{"formula": "KF·2H2O", "sg": "Pmc21", "case": "(010) surface, ending in FH2 over H", "xc": "r2SCAN+rVV10", "outer atoms move out from slab middle (H) [Å]": -0.45, "outer atoms move out from slab middle (F) [Å]": -1.34}
{"formula": "InSiO3", "sg": "P-31m", "case": "(0001) surface, ending in In over 3 O", "xc": "r²SCAN", "outer atoms move out from slab middle (In) [Å]": 0.02}
{"formula": "LaZr2F11", "sg": "No. 72", "case": "(1 0 0) surface, terminated by 2 F, with ZrF beneath", "xc": "r²SCAN", "outer atoms move out from slab middle (F) [Å]": 0.07}
{"formula": "La5CuTi2O7S5", "sg": "No. 62", "case": "(1 0 1) surface, Cu-terminated, with O beneath", "xc": "r²SCAN", "outer atoms move out from slab middle (Cu) [Å]": -0.60}
{"formula": "ZrSb", "sg": "Cmcm", "case": "(010) surface, ending in Sb over 2 Sb", "xc": "r²SCAN", "outer atoms move out from slab middle (Sb) [Å]": 0.04}
{"formula": "PrCuGe2", "sg": "No. 63", "case": "(1 3 1) surface, Cu-terminated, with Ge beneath", "xc": "r²SCAN", "outer atoms move out from slab middle (Cu) [Å]": -0.39}
{"formula": "AlB2-type TaB2", "sg": "P6/mmm", "case": "(10-11) surface, ending in B over Ta", "xc": "r²SCAN", "outer atoms move out from slab middle (B) [Å]": -0.03}
{"formula": "monoclinic scandium oxyfluoride", "case": "(1 0 0) surface, F-terminated, with Sc beneath", "xc": "r²SCAN", "outer atoms move out from slab middle (F) [Å]": -0.08}
{"formula": "TbGa", "sg": "Cmcm", "case": "(001) surface, ending in TbGa over TbGa", "xc": "r²SCAN", "outer atoms move out from slab middle (Tb) [Å]": -0.08, "outer atoms move out from slab middle (Ga) [Å]": -0.12}
{"formula": "bismuth-V", "case": "(1 0 0) surface, Bi-terminated, with Bi beneath", "xc": "r2SCAN+rVV10", "outer atoms move out from slab middle (Bi) [Å]": -0.07}
{"formula": "SrMg5Ga2", "sg": "No. 71", "case": "(1 0 0) surface, SrMg5Ga2-terminated, with SrMg5Ga2 beneath", "xc": "r²SCAN", "outer atoms move out from slab middle (Ga) [Å]": -0.21, "outer atoms move out from slab middle (Sr) [Å]": -0.27}
{"formula": "Tm2OS2", "sg": "No. 14", "case": "(1 0 0) surface, S-terminated, with Tm beneath", "xc": "r²SCAN", "outer atoms move out from slab middle (S) [Å]": -0.07}
{"formula": "BaGa4", "sg": "No. 139", "case": "(1 0 1) surface, terminated by a half layer of Ba, with Ga beneath", "xc": "r²SCAN", "outer atoms move out from slab middle (Ba) [Å]": -0.13}
{"formula": "FeAs2", "sg": "Pnnm", "case": "(010) surface, ending in As over Fe", "xc": "r²SCAN", "outer atoms move out from slab middle (As) [Å]": 0.07}
{"formula": "Ba4GeSiS8", "sg": "No. 26", "case": "(0 1 0) surface, Ba-terminated, with 2 S beneath", "xc": "r2SCAN+rVV10", "outer atoms move out from slab middle (Ba) [Å]": -0.19}
{"formula": "GdAl2Si2", "sg": "No. 164", "case": "(0001) surface, Al-terminated, with Si beneath", "xc": "r²SCAN", "outer atoms move out from slab middle (Al) [Å]": -0.11}
{"formula": "LaOs4B4", "sg": "P42/n", "case": "(100) surface, ending in half a plane of La over Os", "xc": "r²SCAN", "outer atoms move out from slab middle (La) [Å]": -0.20}
{"formula": "Sc2MoO6", "sg": "No. 136", "case": "(1 1 0) surface, O-terminated, with 2 O beneath", "xc": "r²SCAN", "outer atoms move out from slab middle (O) [Å]": 0.14}
{"formula": "FeB2O4", "sg": "No. 2", "case": "(0 1 0) surface, O-terminated, with B beneath", "xc": "r2SCAN+U", "outer atoms move out from slab middle (O) [Å]": -0.02}
{"formula": "Y2Be2GeO7", "sg": "P-421m", "case": "(101) surface, ending in BeO (out of BeO2) over O (out of BeO2) and YO", "xc": "r²SCAN", "outer atoms move out from slab middle (O) [Å]": 0.05, "outer atoms move out from slab middle (Be) [Å]": -0.16}
{"formula": "Pb2NbO2(SeO3)2Cl", "sg": "No. 4", "case": "(0 0 1) surface, Cl-terminated, with Pb and O beneath", "xc": "r²SCAN", "outer atoms move out from slab middle (Cl) [Å]": -0.40}
{"formula": "Ti3Rh5", "sg": "No. 55", "case": "(2 0 1) surface, TiRh-terminated, with Rh beneath", "xc": "r²SCAN", "outer atoms move out from slab middle (Ti) [Å]": -0.11, "outer atoms move out from slab middle (Rh) [Å]": -0.11}
{"formula": "ScFe4Si2", "sg": "No. 58", "case": "(0 1 0) surface, terminated by a half layer of Sc, with Fe beneath", "xc": "r²SCAN", "outer atoms move out from slab middle (Sc) [Å]": -0.24}
{"formula": "Ag3(NO3)2(N3)", "sg": "Cmc21", "case": "(010) surface, ending in 2 O over Ag", "xc": "r²SCAN", "outer atoms move out from slab middle (O) [Å]": -0.04}
{"formula": "hexacelsian (barium aluminosilicate)", "sg": "No. 147", "case": "(10-10) surface, terminated by a half layer of BaO2, with AlSiO beneath", "xc": "r²SCAN", "outer atoms move out from slab middle (Ba) [Å]": 0.02}
{"formula": "Ba10Cu5O17", "sg": "No. 2", "case": "(0 1 0) surface, terminated by a half layer of Cu, with O, Ba and O beneath", "xc": "r²SCAN", "outer atoms move out from slab middle (Cu) [Å]": -0.61}
{"formula": "rubidium tetrafluoroberyllate (Rb2BeF4)", "sg": "No. 62", "case": "(0 1 0) surface, F-terminated, with Rb2BeF2 beneath", "xc": "r²SCAN", "outer atoms move out from slab middle (F) [Å]": -0.12}
{"formula": "Ba3Ta6Si4O26", "sg": "No. 189", "case": "(10-10) surface, terminated by 2 O, with Ba beneath", "xc": "r²SCAN", "outer atoms move out from slab middle (O) [Å]": -0.05}
{"formula": "SbN2F5", "sg": "No. 71", "case": "(0 0 1) surface, terminated by 2 F, with SbN2F beneath", "xc": "r2SCAN+rVV10", "outer atoms move out from slab middle (F) [Å]": 0.01}
{"formula": "Cs3YF6", "sg": "No. 139", "case": "(1 1 2) surface, F-terminated, with 2 F beneath", "xc": "r²SCAN", "outer atoms move out from slab middle (F) [Å]": -0.58}
{"formula": "CoF2", "sg": "Fm-3m", "case": "(331) surface, ending in half a plane of F over half a plane of Co, half a plane of F and F", "xc": "r2SCAN+U", "outer atoms move out from slab middle (F) [Å]": 0.06}
{"formula": "Ca2AuN", "sg": "No. 63", "case": "(0 1 0) surface, Au-terminated, with Ca beneath", "xc": "r²SCAN", "outer atoms move out from slab middle (Au) [Å]": -0.14}